Computed values

[DD-PBE0 on HSE06 geometries] rutile GeO2 in P42/mnm, Ni on Ge's site, charge -1, spin 1/2, about D2h symmetry, nucleus: Ge with 6 O at 1.81 to 1.92 Å, 3.43 Å from the atom with the most spin, mean of 4 alike (remark: the isotropic part lacks core polarization): ⁷³Ge isotropic HF parameter a = -3.34 MHz, b(⁷³Ge) (hyperfine tensor with A∥ = a + 2b) = -0.27 MHz
[PBEsol on HSE06 geometries] (001)Si/HfO2 structure, O vacancy (charge 0; 5.3 Å into the amorphous HfO2 from the interface; nearest its centre are Hf at 2.0 Å, Hf at 2.0 Å and Hf at 2.1 Å) in a stack (remark: atoms' shifts narrowly missed their lab check; one small model of the interface): initial-state shift in the 1s binding energy of one oxygen atom caused by the defect centered 3.7 Å away = 0.03 eV
[r²SCAN + T-matrix] B1 magnesium oxide, hafnium at the magnesium position (Hf_Mg), in the q = +2 charge state (remark: not checked against measurements; the defect's scattering is probably a little low; a charged defect's resonance can depend on the cell's size): lowest phonon scattering resonance frequency (sharp or broad) from phase-shift analysis = 4.0 THz
[HSE06 on r²SCAN geometries] GaSb in F-43m, Te on Sb's site at the Sb core of the 90° Shockley partial, Burgers vector 1/6⟨112⟩, line along ⟨110⟩, glide plane (111), core structure: glide set, with the double-period reconstruction, one defect per 17.3 Å of line (remark: the same calculation in r2SCAN missed its lab check in Si; includes the potential of a charged line, which depends on the cell; an electronic state is unsure): defect–dislocation binding energy at midgap EF, q = -1 at the core and q = +1 in the bulk, positive for attraction = 0.51 eV
[r²SCAN+rVV10] polar o-phase of Hf0.5Zr0.5O2 (Pca2₁), Hf16Zr16O64 SQS (one configuration), (011) film strained biaxially by +1%, collective polarization reversal, o-t-o path: V‡ per cation site = 34.02 Å3, calculated electronic band gap (at the transition state) = 4.91 eV
[r²SCAN] Cl-modified Cu(100) (7.9 Cl nm⁻² added to the bare surface), recoil ejection of CuCl from the surface, CuCl with its shared ligands kicked outward normal to the surface, its Cu bonded to 8 surface Cu and 1 surface Cl atoms, its Cl atoms making 3 bonds to surface Cu, Cu 1.66 Å under the uppermost atom, 1.01 nm², 0 K: pre-recoil average Bader net charge of the chlorine atoms bonded to it = -0.53 e, pre-recoil average Bader net charge of the copper atoms bonded to it = 0.15 e
[RPBE//r²SCAN+rVV10] FeF3(01-12) at its fivefold site, reaction Fe(CH3)* + 2 F* → Fe vacancy + FeF2(CH3)(g) at a top Fe atom (originally bonded to 5 F), 1.33 nm² cell (remark: not checked against measurements; its electronic state is in doubt): energy to desorb the etch product = 2.05 eV
[r²SCAN] missing gallium atom with 3 added H near the interface of amorphous SiO2 on amorphous InGaZnO4, 2.6 Å into the a-InGaZnO4 from interface 1 (remark: one site in one model; includes a wider rearrangement of the stack; not checked against measurements): energy required to remove 3 H as free atoms, with the charge staying at +1 = 12.78 eV, energy required to remove 3 H as free atoms, with the charge staying at 0 = 14.29 eV, passivation energy gain relative to 3 free H atoms (positive = bound), for a midgap Fermi level in a-InGaZnO4 = 13.59 eV, energy released on binding 3 free H atoms, for EF = E_CBM of amorphous InGaZnO4 = 11.32 eV
[HSE] 3C-silicon carbide, calcium at the carbon position (Ca_C), charge state +2, Ca relaxed off-center (remark: from a small supercell, whose images affect the defect strongly): on-site IFC of Ca (softest axis) = 5.2 eV/Å², intermediate principal value of the onsite force-constant tensor Φii of the calcium atom = 14.6 eV/Å², on-site force constant of Ca along the stiffest direction = 23.6 eV/Å²
[r²SCAN-D4/SMD//B3LYP-D4] the aqueous oxidation of the Si-Si bond of SiH2(NH2)-SiH3 (a cluster model of silicon-rich nitride) by peracetic acid, 3 further explicit waters, etchant at 1 mol/L, multistep oxidation (remark: this method missed its lab check; no saddle was found, so a constrained structure stands in for it): relative Gibbs energy of TS1 (Si-O formation, 25 °C, separated reactants taken as zero) = 17.1 kJ mol⁻¹
[harmonic transition-state theory on RPBE//rev-vdW-DF2] Si3H8* scission to SiH3SiHSiH3* + H* on Si-terminated IrSi (011) (axis convention b < a < c) precovered by 5.1 F nm⁻², periodic surface cell of 1.57 square nanometres (remark: any barrier to entering the layer is left out; the saddle is mainly another motion than the bond's breaking): log10 of the reactive uptake coefficient at 300 °C, excluding site blocking by the layer = -9.2
[r²SCAN] silicon (space group Fd-3m) substitutionally doped with cadmium to 7.7×10²⁰ atoms/cm³ (1.56 atomic percent), periodically doped with neutral impurities, r2SCAN cell parameters from before doping, excluding SOC (remark: not checked against measurements; its carriers are neither clearly free nor bound; the valence band edge is ill-defined): doping-induced valence-band-edge shift ΔEv for the lowest split component (minority spin) = -0.391 eV, minority-spin spectral weight of the lowest level of the split valence band edge = 44 %, shift of the second-lowest minority-spin VBM-derived level upon doping = 0.512 eV, share of the valence-band-edge spectral weight in its second-lowest split component (minority spin) = 53 %
[r²SCAN] amorphous Ga-Zn-O with Ga:Zn = 1:2, O atom (bonded to 1 Ga and 3 Zn; 2.88 Å from the defect) at an O vacancy (charge +2; the missing O was bonded to 1 Ga and 3 Zn; nearest metals Zn at 2.5 Å, Zn at 2.7 Å, Zn at 2.8 Å, Zn at 2.9 Å and Ga at 3.0 Å) (remark: not checked against measurements; a learned potential made the glass; includes a lasting rearrangement of the glass; without the cell's charged background, about 0.2 eV higher per unit of positive charge; with the core hole its sign may differ): ΔEB(O 1s, initial state) with respect to the pristine-film O average = -0.05 eV, change in the atom's initial-state O 1s binding energy on introducing the defect = -0.22 eV
[r²SCAN] rearranged form of fluorinated wurtzite ZnO(10-10), with F, recoil ejection of F from the surface, PKA: outermost F with 2 F–Zn bonds to the surface, direction: outward normal, cell: 1.34 nm², temperature: 0 K (remark: not checked against measurements): frozen-geometry removal energy E_rem of neutral F = 5.56 eV
[ωB97M-V//ωB97X-D3(BJ)] gas-phase dissociative ionization e⁻ + WCl5(thf) → WCl5⁺ + THF + 2 e⁻, thf: tetrahydrofuran (remark: not checked against measurements; far from the other functionals): thermodynamic threshold energy at 0 K = 9.92 eV
[PBEsol ΔSCF on r²SCAN+rVV10 geometries] Ir(111), with a quarter layer of O in fcc hollows (2×2), Br atom (in Br2Si; bonded to Si) of reacted SiBr4 (split into Br2Si (on Ir and O) and 2 × Br (on Ir)), coverage 0.98 per nm² (remark: its lab check passed, but had no case like this; other products may be lower): EB(Br 3d5/2) (EF = 0, calibrated to one experimental line) = 68.94 eV
[r²SCAN] amorphous In-Ga-Zn oxide (In:Ga:Zn = 1:3:2), Zn atom (bonded to 4 O; 2.87 Å from the defect) at interstitial H (charge +1; as a hydroxyl; nearest metals Ga at 2.4 Å, In at 2.6 Å, Ga at 2.7 Å, Zn at 2.9 Å and Ga at 3.2 Å) (remark: such values missed their lab check; a learned potential made the glass): zinc-67 quadrupolar coupling C_Q = 13.8 MHz, electric field gradient asymmetry parameter = 0.24
[binary-encounter-Bethe (BEB) theory on G0W0 levels//ωB97X-D3(BJ)] gaseous Si(NH2)3, name: triamidosilicon (remark: not checked against measurements): Maxwellian electron-impact ionization rate coefficient at Te = 2 eV = 7.5e-16 m³/s, Maxwellian electron-impact ionization rate coefficient at Te = 3 eV = 4.2e-15 m³/s, Maxwellian electron-impact ionization rate coefficient at Te = 5 eV = 2.1e-14 m³/s, Maxwellian electron-impact ionization rate coefficient at Te = 10 eV = 9.4e-14 m³/s
[PBEsol on HSE06 geometries] wurtzite gallium nitride in #186, mercury at the gallium position (Hg_Ga), charge +1, spin 1, about Cs symmetry, nucleus: Ga with 4 N at 1.93 to 1.95 Å, 3.91 Å from the atom with the most spin, mean of 2 alike: e²qQ/h for ⁶⁹Ga = -7.02 MHz, spin density integrated over the atom's Voronoi cell = 0.004 electrons
[RPBE on r²SCAN geometries] interstitial Y in amorphous Ta39Al14N47, initially placed in the largest voids and relaxed, averaged over sites (remark: the same calculation in r2SCAN missed its lab check; a learned potential made the glass; other atoms move most in some hops; single hops understate the barrier to diffusion): migration barrier of the lowest-energy single hop, relative to its starting site = 1.74 eV, insertion energy at the transition state of the easiest hop, with respect to bulk Y = 1.43 eV
[r²SCAN ΔSCF on HSE06 geometries] interface model of monoclinic HfO2(001) on a-SiO2, O atom (bonded to 2 Si at 1.63 Å and 1 Hf at 2.79 Å; 4.2 Å from the defect's centre; 1.7 Å into the amorphous SiO2 from the interface) at an O vacancy (charge +2; 0.6 Å into the amorphous SiO2 from the interface) in a stack (remark: atoms' shifts narrowly missed their lab check; one small model of the interface): change in the same atom's O 1s binding energy on introducing the defect = 2.44 eV
[ωB97X-D3(BJ)] the gas-phase oxidative addition Ir(Me-amd)(CO) + HI → IrH(Me-amd)I(CO), Me-amd: N,N'-dimethylacetamidinate: Ir Hirshfeld charge (first reactant) = 0.06 e, I–H interatomic distance for the bond undergoing reaction in the second reactant = 1.61 Å, Mayer bond order of the reacting I-H bond in the second reactant = 0.99, I Hirshfeld charge (reactant 2) = -0.06 e
[DD-r²SCAN] alpha-alumina, hydrogen-zinc pair (H_i–Zn_Al), total magnetization (μB): 1 for q = +1, 0 for q = 0 (remark: such values missed their lab check): Eem for electron capture at q = +1 (vertical, if radiative) = 6.86 eV, vertical absorption energy for exciting an electron from the defect at charge 0 to the conduction band = 9.91 eV, vertical emission energy for recombination of a valence band hole with the defect in charge state 0 = 0.24 eV, vertical optical transition energy for hole ionization at q = +1 = 3.29 eV
[r²SCAN] zirconium carbide in #225, iron diffusing by the vacancy mechanism, substituting for C, as a complex with a vacant C site: QB(Fe, TS) from Bader charge analysis = -0.60 e, transition-state iron magnetic moment = 2.12 μB, transition-state relaxation volume = 18.2 Å3, d_min(Fe-C) at the TS = 1.88 Å, d_min(Fe-Zr) at the TS = 2.45 Å
[GGA-PBEsol] H-saturated Si0.5Ge0.5(100)-(2×1) with one H per dimerized surface atom, band of the symmetric C-H stretch of CH3 bonded to N (2 modes per cell) at the reacting site after the step Si-H* + Hf(NEtMe)4 → Si-Hf(NEtMe)3* + HNEtMe, slab model with a cell area of 1.2 nm² (remark: not checked against measurements; one random arrangement of the alloy; the product may have lower forms): absolute IR intensity A per cell (E-field perpendicular to the surface) = 3.4 km/mol
[LC-ωPBE-D3(BJ)/SMD//B3LYP-D4 with no outer waters and a literature proton hydration energy] loss of H⁺ from the neutral complex [Ti(C2H4NO2)2(OH)2] to give [TiO(C2H4NO2)2(OH)]⁻ in water, ligand, in any protonation state: glycinate (remark: the same calculation in ωB97M-V/SMD missed its lab check; the method's mean absolute error on like measurements is 4.1 log units): pK_a at 25 °C = 8.0
[r²SCAN] Sn segregant at the N-terminated Rh(111)/TiN(111) coincidence interface, solute coverage 1 atom per 1.00 nm², 16:13 coincidence cell, 13.9° rotation, TiN strained -0.4% and -0.4% (remark: not checked against measurements; an idealized interface, with no sites tried inside the TiN): ΔE_seg for the most stable segregation site, bulk Rh substitutional reference (negative = attractive) = -0.22 eV
[rev-vdW-DF2] otherwise H-passivated (110) surface of Ge, band of the bend of GeH bonded to three Ge (4 modes per cell) beside the reacting site before the step BH3(g) → BH2* + H* (at two bonded surface atoms (bare Ge and bare Ge)), slab model with a cell area of 1.4 nm²: harmonic band position averaged over modes with intensities as weights = 545 cm-1
[G0W0@r²SCAN + r²SCAN relaxation energies] cubic Sc2O3 in Ia-3, Pt on Sc's site, on the 24d site with 6 O neighbours at a mean 2.12 Å (remark: spin-orbit coupling matters here, and is left out; less sure for a partly filled d or f shell; a charge may not be stable; the host's gap may be too narrow; not converged with the cell's size; not checked against measurements): charge-state transition level (0/+) referenced to the VBM = 2.85 eV, charge-state transition level (-/0) referenced to the VBM = 3.09 eV
[LAK with a full core hole on r²SCAN geometries] amorphous InGaZnO4 (cooled at 3 K/ps), O atom (of a hydroxyl; neighbours Ga at 2.03 Å (which has 5 O), In at 2.26 Å (6 O), Zn at 2.38 Å (5 O); H at 0.968 Å; 0.97 Å from the defect) at interstitial H (charge +1; as a hydroxyl; nearest metals Ga at 2.5 Å, Zn at 2.7 Å, Zn at 2.7 Å, In at 2.8 Å and Zn at 2.8 Å), 1 eV broadening, energy scale calibrated to ZnO's measured peak (remark: not checked against measurements; a learned potential made the glass): σ_peak (O K-edge absorption, 1st of 4 peaks) = 1.11 Mb, O K-edge XAS intensity at the top of peak 2 of 4 (as a cross section) = 1.02 Mb, absolute height of the 3rd of 4 oxygen K-edge absorption peaks = 0.76 Mb, O K-edge NEXAFS peak height (absolute cross section, 4th of 4 peaks) = 0.53 Mb
[HSE06 ΔSCF on r²SCAN+rVV10 geometries] fluorinated anatase TiO2(101) slab with F densities of 5.2 nm⁻² (terminal) and 5.2 nm⁻² (bridging), O atom (bonded to H and C, and to Ti of the surface; donating an H bond to F) of intact adsorbed iPrOH, adsorbed at a surface density of 0.86 × 10¹⁴ per cm² (remark: its lab check passed, but had no case like this): EB(O 1s) (adsorbate-free surface E_vac = 0, calibrated to one experimental line) = 539.55 eV, XPS chemical shift of O 1s from the substrate component = 2.02 eV
[r²SCAN] yttrium-doped AlN, hexagonal BN-like polymorph with planarity enforced, 33.3% cation-site doping, on a wurtzite-phase (0001) template at -1% epitaxial strain, single quasirandom Al32Y16N48 supercell (remark: not checked against measurements): ΔE relative to the wurtzite film = 385.8 meV per formula unit